Calculations on thermal ALD of MoSi2 on Si-terminated hexagonal MoSi2(10-11) from Mo(CO)6, then Si3H8 (doses: 10 Pa for 2 s then 100 Pa for 10 s, with 5 s purges) with a mean-field microkinetic model on RPBE//rev-vdW-DF2 (worse than guessing on published processes) (remark: this model missed its lab check; the model has no sink for the precursor's carbon, so any that stays limits growth; no growth of MoSi2; that may be false, as this functional puts deposition too far uphill) yield a net Mo growth per cycle (400 °C) of 0.00 atoms/nm² and a net Si growth per cycle (400 °C) of 0.00 atoms/nm². Calculations on Mo5Si3-on-Mo5Si3(110) thermal ALD (Si-terminated starting surface, MoF5 pulse, then SiH4 pulse, then H2 pulse) (doses: 10 Pa for 2 s then 100 Pa for 10 s then 100 Pa for 10 s, with 5 s purges) with a mean-field microkinetic model on r²SCAN+rVV10//rev-vdW-DF2 (worse than guessing on published processes) (remark: this model missed its lab check; growth from the precursor alone may be false; some by-products' volatility is assumed; saturation is unsure, as dense layers rebuild the surface; no growth of Mo5Si3; that may be false, as this functional puts deposition too far uphill; the outcome rests on a by-product's vapour pressure, which is very unsure) yield a net Mo growth per cycle (200 °C) of 0.13 atoms/nm² and a net Si growth per cycle (200 °C) of 0.27 atoms/nm².